First-principles data

formula, symmetry, system, theory, remark, result
Ag2Ge, P-1, -, HSEsol, -, density of states within about 0.4 eV of the Fermi energy 0.277 states/eV per atom
tantalum carbide (Ta6C5), C2/m, -2% biaxial strain in the (001) plane, r2SCAN+SOC, -, "density of states within about 0.4 eV of the Fermi energy 0.305 states/eV per atom; energy relative to the unstrained structure 16.61 meV atom⁻¹; average in-plane normal stress (+ tensile, − compressive) -11.41 GPa"
silver copper gold arsenide (Ag4CuAu3As4), I-42m, -, PBEsol+D3, -, density of states within about 0.4 eV of the Fermi energy 0.359 states/eV per atom
titanium vanadium tin sulfide (TiV2SnS8), P2/m, -, PBEsol+SOC, -, density of states within about 0.4 eV of the Fermi energy 0.541 states/eV per atom; largest single-site spin moment (m_max) 1.012 μB; largest magnitude of the atomic orbital moment μL 0.025 μB
tungsten aluminum oxide (WAlO4), P21/c, -, HSE06, "doubtful: a missing or small moment may come from starting with too little spin, or none", density of states within about 0.4 eV of the Fermi energy 0.291 states/eV per atom
manganese gold carbide (Mn2AuC), C2/m, -, r2SCAN+rVV10, -, density of states within about 0.4 eV of the Fermi energy 0.381 states/eV per atom; spin polarisation near the Fermi level -45.73 %; largest single-site spin moment (m_max) 2.832 μB
ZrSc2Pt3Pd3In3, Imm2, -1% biaxial strain in the (100) plane, HSE06, -, "density of states within about 0.4 eV of the Fermi energy 0.402 states/eV per atom; energy relative to the unstrained structure 2.582 meV atom⁻¹; average in-plane normal stress (+ tensile, − compressive) -2.436 GPa"
La2AgAuIn2Ga4, C2, -, r2SCAN, -, density of states within about 0.4 eV of the Fermi energy 0.300 states/eV per atom; highest Γ-point phonon frequency of the simulation cell 222.8 cm-1; ΔH_mix relative to LaAuInGa2 (Imm2) and LaAgInGa2 (Imm2) 1.828 meV atom⁻¹